DFT results

[r2SCAN+rVV10] phosphonium bromide (space group No. 129), (111) surface plane: γ_surf = 0.26 J m-2
[DFT-r2SCAN] ordered ZnTe₀.₂₅Se₀.₇₅ (space group No. 160), (112̄3) surface plane: γ_surf = 0.48 J m-2
[DFT-r2SCAN] Ta₂Be (space group No. 140), (112) surface plane: γ_surf = 3.03 J m-2
[DFT-r2SCAN] LiAg2F4 (space group Fddd), (010) surface: γ_surf = 0.41 J m-2
[DFT-r2SCAN] perovskite TmVO₃, (201) surface plane (remark: may be polar): γ_surf = 1.70 J m-2
[DFT-r2SCAN] YCuAl (space group No. 189), (112̄1) surface plane: γ_surf = 1.38 J m-2
[DFT-r2SCAN] TiTaN (space group No. 156), (011̄2) surface plane: γ_surf = 2.85 J m-2
[DFT-r2SCAN] orthorhombic Ag₃Sn, (021) surface plane: γ_surf = 0.70 J m-2
[DFT-r2SCAN] Ti₂TaSn (space group No. 63), (110) surface plane: γ_surf = 1.62 J m-2
[DFT-r2SCAN] Ba10Gd2Y3Cu15O35 (space group P2/m), (010) surface: γ_surf = 0.77 J m-2
[DFT-r2SCAN] Cu2SiSeS2 (space group Imm2), (100) surface: γ_surf = 0.35 J m-2
[DFT-r2SCAN] Hf4NiGa (space group P4/mcc), (211) surface: γ_surf = 1.94 J m-2
[DFT-r2SCAN] tialite (aluminium titanate), (011) surface plane: γ_surf = 0.98 J m-2
[DFT-r2SCAN] Sc₄SbS₃ (space group No. 194), (101̄2) surface plane: γ_surf = 0.89 J m-2
[DFT-r2SCAN] Rb₂KZn₂F₇ (space group No. 139), (001) surface plane: γ_surf = 0.16 J m-2
[DFT-r2SCAN] Ta4NiGa (space group P4/nbm), (211) surface, no spin: γ_surf = 2.64 J m-2
[DFT-r2SCAN] Ca₃InN (space group No. 221), (111) surface plane: γ_surf = 0.77 J m-2
[DFT-r2SCAN] Mn₅Co₂ (space group No. 12), (311̄) surface plane: γ_surf = 1.98 J m-2
[DFT-r2SCAN] La₃CuSiS₇ (space group No. 173), (101̄0) surface plane: γ_surf = 0.66 J m-2
[DFT-r2SCAN] Mg2Ru2O7 (space group I4122), (111) surface (remark: may be polar): γ_surf = 1.23 J m-2
[DFT-r2SCAN] Rb₃AsS₃ (space group No. 198), (111) surface plane: γ_surf = 0.26 J m-2
[DFT-r2SCAN] scheelite-type calcium molybdate, (114) surface plane: γ_surf = 0.65 J m-2
[DFT-r2SCAN] NdTa₂O₆F (space group No. 74), (011) surface plane: γ_surf = 1.02 J m-2
[r2SCAN+rVV10] beta-Na2S2 (space group P63/mmc), (10-11) surface: γ_surf = 0.50 J m-2